Task: estimate the HSE06 result for a substitutional niobium impurity at the aluminum site in α-Al<sub>2</sub>O<sub>3</sub> (+1 charge state, S = 1/2, symmetry close to C1).
Answer: net spin on all the Al atoms 0.02 electrons, net spin on all the Nb atoms 0.77 electrons and net spin on all the O atoms 0.21 electrons

Task: estimate the HSE06 result for a substitutional potassium impurity at the germanium site in quartz-type GeO<sub>2</sub> (remark: this charge state isn't settled).
Answer: distance from the K atom to its nearest neighbour, O (charge +2) 2.59 Å, displacement of the K atom from the lattice site (charge +2) 1.72 Å, distance from the K atom to its nearest neighbour, O (charge 0) 2.48 Å, displacement of the K atom from the lattice site (charge 0) 1.41 Å, distance from the K atom to its nearest neighbour, O (charge -1) 2.53 Å and displacement of the K atom from the lattice site (charge -1) 1.40 Å

Task: estimate the r²SCAN result for diffusion of interstitial helium in Nb (path: the lowest for long-range travel) (remark: an unconfirmed saddle; the same calculation in PBEsol missed its lab check).
Answer: isotropic principal value of the saddle's elastic dipole less the ground state's orientation average (positive if it expands the crystal) 0.40 eV

Task: estimate the HSE06 on r2SCAN geometries result for a Zn atom (bonded to 5 O; 2.41 Å from the defect) at interstitial H (charge +1; as a hydroxyl; nearest metals Zn at 2.4 Å, Ga at 2.7 Å, Zn at 2.8 Å, Ga at 2.8 Å and Zn at 2.9 Å) in amorphous InGaZnO<sub>4</sub> with a low mass density of 5.53 g cm⁻³ (remark: such values missed their lab check; a learned potential made the glass).
Answer: quadrupole coupling C_Q of ⁶⁷Zn -25.8 MHz

Q: What does r²SCAN give for an O atom (neighbours Ga at 1.83 Å (which has 4 O), Ga at 1.97 Å (4 O), Zn at 2.01 Å (4 O); H at 2.08 Å; 2.08 Å from the defect) at interstitial H (charge 0; as unbonded H; nearest metals Zn at 2.4 Å, Ga at 2.6 Å, Ga at 2.7 Å, Ga at 2.7 Å and Ga at 2.8 Å) in amorphous Ga-Zn oxide (Ga:Zn = 5:1) (remark: a learned potential made the glass; this form is never the stable one in HSE06)?
A: The isotropic ¹⁷O hyperfine coupling is -69.0 MHz, the principal ¹⁷O hyperfine value (smallest in size) is -48.0 MHz, the principal ¹⁷O hyperfine value (middle in size) is -49.0 MHz and the principal ¹⁷O hyperfine value (largest in size) is -111 MHz.

Task: estimate the r²SCAN result for a Ga atom (bonded to 4 O; 3.81 Å from the defect) at an O vacancy (charge +2; the missing O was bonded to 3 Ga; nearest metals Ga at 2.0 Å, Ga at 2.2 Å, Ga at 2.3 Å, Ga at 3.2 Å and In at 3.5 Å) in amorphous indium-gallium oxide (1:1 In:Ga) (remark: not checked against measurements; a learned potential made the glass; without the cell's charged background, about 0.2 eV higher per unit of positive charge; with the core hole its sign may differ).
Answer: initial-state Ga 1s binding-energy shift (relative to its element's mean in the defect-free film) 0.33 eV and initial-state Ga 1s binding-energy shift (relative to the same atom without the defect) 0.01 eV

Q: What does HSE06 give for an oxygen–silicon divacancy in zircon (ZrSiO<sub>4</sub>) (charge -1, spin 1/2, about C1 symmetry, nucleus: O with 2 Zr at 2.07 to 2.15 Å and 1 O at 2.23 Å, with the most spin) (remark: this charge is never the stable one)?
A: The isotropic ¹⁷O hyperfine coupling a is -58.5 MHz, the axial ¹⁷O hyperfine coupling b (A∥ = a + 2b) is -130 MHz, the quadrupole coupling eQVzz/h of ¹⁷O is -14.9 MHz, the field-gradient asymmetry η is 0.24, the net spin on the atom (in its Voronoi cell) is 0.876 electrons and the net s spin on the atom (in its PAW sphere) is 0.014 electrons.

Q: What does r2SCAN+rVV10 give for Y/Nb co-substituted Pca2₁ HfO<sub>2</sub> (Y on 6.25% of cation sites, Nb on 6.25% of cation sites) (in-plane cell vectors of the polar phase's (001) plane scaled by -2% biaxial strain, own orientation of lowest energy, one special quasi-random Hf<sub>28</sub>Y<sub>2</sub>Nb<sub>2</sub>O<sub>64</sub> cell) (remark: not checked against measurements)?
A: The shortest edge of the pseudocubic cell is 4.930 Å, the middle edge of the pseudocubic cell is 5.135 Å and the longest edge of the pseudocubic cell is 5.258 Å.